DFT results

Compound & Symmetry & System & Theory & Remark & Result \\
\hline
bare Ru(0001) & - & reaction HfI4 → HfI3* + I* at a full inhibitor layer of acetylacetone (enol) (bound by Hacac → C5H7O2* + ½ H2; 2.5 per nm²), 1.57 nm² cell & optB88-vdW//r2SCAN+rVV10 & not checked against measurements; from a constrained structure, not a true saddle; the inhibitors move aside, over an unknown barrier & ΔE$_{TS}$ (vs. separated reactants) -2.10 eV; change in transition-state energy on inhibition, inhibited minus uninhibited, most favourable site on each surface 2.54 eV \\
the gas-phase dissociative electron attachment e⁻ + ZnMe(SH) → ZnMe + SH⁻ & - & - & ωB97M-V//ωB97X-D3(BJ) & not checked against measurements & thermochemical threshold E$_{th}$(0 K) 1.46 eV \\
bare RuAl(110) & - & Si atom (bonded to 3 H and N) of intact adsorbed SiH3(NMe2), coverage 1.00 per nm² & r2SCAN on r2SCAN+rVV10 geometries & at best metastable, as a reacted form is lower & ground-state q$_{Bader}$(Si) 2.70 e; q$_{Bader}$(Si) with the core hole (hole charge included) 1.83 e; core-hole-induced increase in the adsorbate's Bader electron count (overestimates CT) 0.47 \\
oxygen vacancy near the a-SiO$_2$/a-InGaZnO$_4$ interface & - & 5.5 Å into the amorphous SiO2 from interface 1, total charge 0, reaction: Si-Si + H2 → Si-H + H-Si & HISS + transition-state theory with a kT/h prefactor & one path at one site in one model; may include a change elsewhere in the stack; not checked against measurements & log10 of the ZPE-corrected forward rate constant in s⁻¹ at 125 °C -18.5; log10 of the ZPE-corrected forward rate constant in s⁻¹ at 400 °C -5.4; log10 k$_r$ (s⁻¹, ZPE-corrected, T = 125 °C) -22.9; log10 k$_r$ (s⁻¹, ZPE-corrected, T = 400 °C) -8.0 \\
CH$_3$CHOH on Rh(111) with 9.9 preadsorbed CO per nm² & - & 1.01 nm² cell & rev-vdW-DF2 & this method missed its lab check on clean surfaces; includes a transfer of charge that depends on the cell, and is probably overstated; it binds differently on the clean surface & coverage-induced change in adsorption energy from the clean surface (positive if weaker) -0.07 eV \\
amorphous SiO2 with 4.1 OH per nm² & - & reaction O-H* + ZrCl4 → O-ZrCl3* + HCl at a full inhibitor layer of (dimethylamino)trimethylsilane (bound by SiMe3(NMe2) + H* → SiC3H9* + C2H7N; 2.8 per nm²), less one molecule per cell,, 1.45 nm² cell, gas at 10 Pa & transition-state theory on r2SCAN+rVV10 & not checked against measurements; one patch of a glass that a learned potential made; the slab has a lower form; with estimated vibrations & common logarithm of k$_{des}$ in s⁻¹ for the volatile product at 250 °C 11.4; log10 of the reaction probability at 250 °C -1.9 \\
aqueous conversion of [Ag(H2O)5]⁺ (trigonal bipyramidal, singlet) to [Ag(H2O)4]⁺ (tetrahedral, singlet) & - & balanced by liquid water & ωB97M-V/SMD//B3LYP-D4 with no outer waters & not checked against measurements; a structure keeps a stray imaginary mode & Gibbs energy change under standard-state conditions at 25 °C -2.3 kJ/mol \\
gaseous Al(NEt2)2 & - & name: bis(diethylamido)aluminium & ωB97X-D3(BJ) & - & ZPE 7.625 eV \\
an isolated pair of neutral Co and Hg atoms & - & lowest electronic state found, spin-unrestricted & scalar-relativistic r2SCAN & - & expectation value of S² at a separation of 1.4 Å 0.82; expectation value of S² at a separation of 1.5 Å 1.15; expectation value of S² at a separation of 1.6 Å 1.34; expectation value of S² at a separation of 1.8 Å 3.78; expectation value of S² at a separation of 2 Å 3.78; expectation value of S² at a separation of 2.2 Å 3.78 \\
AlHI$_2$* → AlHI* + I* on Al/Co-terminated CoAl(110) & - & - & optB88-vdW//rev-vdW-DF2 & this method puts whole depositions too far uphill; an adsorbate has partly split & reaction energy E$_{rxn}$, non-interacting separate adsorbates -0.46 eV \\
amorphous Si$_3$N$_4$ slab bearing 4.3 NH$_2$ and 4.3 NH per square nanometer of surface & - & etch step (*N)2(*NH)Si(NH2) + HCl(g) → (*N)2(*NH)SiCl + NH3(g) (HCl replacing NH2), at the Si that starts bonded to N at 1.71, N at 1.71, N at 1.81 and N at 1.85 Å, whose 1.71 Å bond breaks, 1.16 nm² cell & HSE06-D3(BJ)//r2SCAN+rVV10 & its edge-sharing tetrahedra may be unusually reactive; one patch of a glass that a learned potential made; one site of one small amorphous model; the surface is metastable, as it has a lower form & calculated E$_{LUMO}$ − E$_{HOMO}$ of the reacted thin slab (surface states counted, any gas product removed) 4.54 eV; highest occupied energy level of the slab relative to vacuum after the reaction step and removal of any gaseous product -5.49 eV; lowest unoccupied eigenvalue of the reacted slab, referenced to the vacuum level, with no gas-phase products present -0.95 eV \\
first intermediate in the aqueous cleavage of the Si-N bond of Si(NHSiH3)2F-NHSiH3 (a cluster model of silicon nitride) by NH2OH (by its O) & - & 3 further explicit waters, etchant at 1 mol/L, associative path; at this point: adduct & B3LYP-D4/C-PCM & - & Si–N_LG distance (LG: leaving group) 1.745 angstrom; Si-O bond length (entering group) 1.856 angstrom; ∠(new ligand–central atom–leaving group) 91 degrees \\
amorphous In-Ga-Zn oxide (In:Ga:Zn = 4:1:1) & - & O atom (bonded to 3 In and 1 Ga; 2.48 Å from the defect) at an O vacancy holding two H (charge +2; as one H on metal and a hydroxyl; the missing O was bonded to 4 In; nearest metals In at 2.1 Å, In at 2.2 Å, In at 2.3 Å, In at 2.7 Å and In at 3.6 Å) & LAK on r2SCAN geometries & such values missed their lab check; a learned potential made the glass; includes a lasting rearrangement of the glass & ¹⁷O quadrupolar coupling constant C_Q -1.60 MHz \\
Mn grain boundary diffusion along the Σ9 (221)[1-10] symmetric tilt boundary in fcc Cu & - & - & PBEsol & the same calculation in r2SCAN missed its lab check & E$_{segr}$ vs the solute in its ground-state site in bulk Cu (<0 = bound) -0.04 eV \\
clean tungsten (110) surface & - & tricarbonyl(cycloheptatriene)molybdenum adsorbed on a full inhibitor layer of acetic acid (bound by AcOH → C2H3O2* + ½ H2; 7.4 per nm²), less one molecule per cell,, 1.48 nm² cell, gas at 10 Pa & transition-state theory on rev-vdW-DF2//r2SCAN+rVV10 & not checked against measurements; with estimated vibrations & log10 θ$_{eq}$ of the intact molecule at 250 °C, neglecting reactions -10.6 \\
few-layer WSe$_2$ (7 layers, AbA BcB CaC AbA BcB CaC AbA stacking order) & - & sites lettered from the bottom, anions in capitals & r2SCAN+rVV10 & not checked against measurements & valence band edge E$_v$ at the zone centre relative to the vacuum above the top surface -5.140 eV; contribution of layer 1 from the bottom to the valence band maximum 0.00 %; contribution of layer 2 from the bottom to the valence band maximum 0.00 %; contribution of layer 3 from the bottom to the valence band maximum 2 %; contribution of layer 4 from the bottom to the valence band maximum 9 %; contribution of layer 5 from the bottom to the valence band maximum 30 % \\
aqueous oxidation of the Si-C bond of Si(OH)3-CH2SiH3 (a cluster model of SiC or SiCO) by H2O2 & - & 3 further explicit waters, etchant at 1 mol/L, multistep oxidation & r2SCAN-D4/SMD//B3LYP-D4 & this method missed its lab check & Δ‡G at 25 °C (greatest increase from the reactants or any preceding local minimum) 115.0 kJ/mol; common logarithm of the transition-state theory (TST) rate per bond per second in 1 molar etchant at 25 °C -7.4 \\
reaction of H$_2$O with SiF$_3$(SiH$_2$OH) in water to give SiHF$_3$ and SiH$_2$(OH)$_2$ & - & undissociated molecules at 1 mol/L in pure water, no explicit solvent & r2SCAN-D4/SMD//B3LYP-D4 & checked against only a few measurements & G(products) − G(reactants) at 25 °C -123.7 kJ/mol \\
amorphous TiO$_2$ with 4.1×10¹⁴ OH/cm² & - & bis(cyclopentadienyl)dimethylhafnium adsorbed, 1.46 nm² cell, gas at 10 Pa & transition-state theory on ωB97M-V//r2SCAN+rVV10 & not checked against measurements; one patch of a glass that a learned potential made & log10 θ$_{eq}$ of the intact molecule at 250 °C, neglecting reactions -3.5 \\
HfZrO4 & Pc & vacancy of O next to interstitial H, polar orthorhombic phase, Hf and Zr in alternate (001) planes, charge -3, on the O site with 2 Zr at 2.04 to 2.16 Å and 1 Hf at 2.13 Å, atom: Zr with 1 H at 2.13 Å and 6 O at 2.14 to 2.85 Å, 2.0 Å from the defect & r2SCAN ΔSCF & such values missed their lab check, which had only other elements; less sure, as charge may have moved towards the hole & ΔE$_B$(Zr 3d) relative to the perfect crystal -3.08 eV; ΔE$_B$(Zr 3d) due to final-state effects (vs. the pristine host) -1.19 eV \\
gaseous Sn(tBu) & - & name: (tert-butyl)tin & ωB97M-V//ωB97X-D3(BJ) & - & Sn 5p contribution to the orbital occupied by the extra electron at the optimized anion geometry 98 %; root-mean-square (RMS) radius of the orbital occupied by the extra electron in the geometry-optimized anion 2.2 angstrom \\
As2Se3 & C2/m & interstitial W & DD-RSH-CAM & a lower state may be missing; spin-orbit coupling matters here, and is left out; less sure for a partly filled d or f shell; a charge may not be stable; this method missed its lab check & (+/2+) charge transition level above the VBM 0.55 eV; (+/2+) charge transition level below the CBM 0.38 eV; (0/+) charge transition level above the VBM 0.57 eV; (0/+) charge transition level below the CBM 0.37 eV; (2-/0) charge transition level above the VBM 0.92 eV; (2-/0) charge transition level below the CBM 0.01 eV \\
B-substituted wurtzite Al$_{0.67}$Sc$_{0.33}$N (16.7% cation-site substitution) & - & (0001) film at -3% biaxial strain, one quasi-random Al24Sc16B8N48 cell, uniform polarization reversal through the layered hexagonal structure & r²SCAN & not checked against measurements & ΔE$_{sw}$ (switching barrier) 290.9 meV per formula unit; relative energy of the reversed state (initial state = 0, dopants not redistributed) 15.3 meV per formula unit \\
indium zinc oxide (amorphous, 5 In per 1 Zn) & - & O atom (bonded to 3 In and 1 Zn; 3.89 Å from the defect) at an O vacancy holding one H (charge +1; as H on metal; the missing O was bonded to 4 In; nearest metals In at 2.2 Å, In at 2.3 Å, In at 2.5 Å, In at 2.7 Å and Zn at 2.9 Å) & r²SCAN & such values missed their lab check; a learned potential made the glass & ¹⁷O quadrupolar coupling constant C_Q 1.82 MHz; η$_Q$ 0.66 \\
reaction cyclo[CH$_2$CH$_2$CH$_2$CHCH]* → cyclo[CH$_2$CH$_2$CHCHCH]* + H* on Si-terminated Mo$_3$Si(110) & - & - & r2SCAN+rVV10//rev-vdW-DF2 & the same calculation in rev-vdW-DF2 missed its lab check & activation energy from the adsorbed reactant 0.82 eV; E$_a$,app (from the gas-phase reactant) -0.09 eV \\
amorphous gallium zinc oxide (2:1 Ga:Zn) with one O replaced by N & - & charge +1, as N bonded to an O, with O bonded to Ga at 1.86 Å, Zn at 2.09 Å, and N bonded to Ga at 1.93 Å, Ga at 1.98 Å, Ga at 2.05 Å & r²SCAN & a learned potential made the glass & O–N bond distance 1.511 angstrom; wavenumber of the highest harmonic normal mode of the defect in a frozen host 826 cm-1; Bader effective charge of that O -0.91 e; Bader effective charge of that N -0.93 e \\
substitutional hydrogen on an oxygen site, H_O, in amorphous indium gallium zinc oxide (In:Ga:Zn = 3:1:1) & - & charge -1, with H bonded to In at 1.75 Å, In at 2.44 Å, and 2.36 Å from the nearest O & r²SCAN & a learned potential made the glass; this method's wavenumbers just missed their lab check & highest-frequency H vibrational mode (harmonic) 1712 cm-1; net charge on H by Bader partitioning -0.40 e \\
Y–Si co-doped polar o-phase ZrO$_2$ (Pca2_1) with Y on 6.25% and Si on 3.12% of cation sites, compensated by vacancies on 1.56% of O sites & - & stress-free, one quasi-random Zr29Y2SiO63 cell, single domain, axis 1 the long one and 3 along the polarization as counted from fluorite & r²SCAN & not checked against measurements; functionals disagree widely & d33 -0.2 pm/V; film piezoelectric modulus d33,f under substrate clamping, along c -1.32 pm/V \\
octafluorocyclobutane adsorbed on fluorinated α-Al2O3(0001), with 15.3 bridging F per nm² & - & coverage 0.73 per nm², intact & r2SCAN+rVV10 & not checked against measurements & ΔE$_{ads}$ (negative means binding) -0.33 eV \\
alpha-Ti & P63/mmc & Co on Ti's site & RPBE & the same calculation in PBEsol missed its lab check & defect relaxation volume -7.9 Å3; formation energy sensitivity to equibiaxial tensile strain in the (001) plane, ∂E$_{form}$/∂ε 51 meV/%; slope of defect formation energy vs. axial tensile strain, uniaxial stress in the [100] direction 16 meV/% \\
ordered Sc$_{0.125}$Al$_{0.875}$N & Cm & B$_{Al}$ defect, an ordered alloy, on the 4b site with 4 N neighbours at a mean 1.89 Å, with the pure elements as reservoirs & HSE06 & not checked against measurements & energy of defect formation with the Fermi level at the gap centre 2.52 eV; favoured charge state with the Fermi energy at the middle of the band gap 0.00 e; defect formation energy of the 0 charge state for E$_F$ at the valence band edge 2.52 eV; defect formation energy of the -1 charge state for E$_F$ at the valence band edge 7.87 eV \\
the gas-phase oxidative addition Ru(CH2CHCHCH2)(CO)2 + HCl → RuH(CH2CHCHCH2)Cl(CO)2 & - & - & r2SCAN-D4//ωB97X-D3(BJ) & the same calculation in ωB97M-V missed its lab check on activation energies; part of the path wasn't followed, so the barrier may be higher & enthalpy of the singlet transition state relative to the separated reactants at 298 K -29.4 kJ/mol \\